DFT results

B2 cobalt aluminide | OFR2 | net magnetization: 0.00 μB/atom
orthorhombic thorium sesquisulfide (Th2S3) [Pnma] | r2SCAN+D4 | net magnetization: 0.06 μB/atom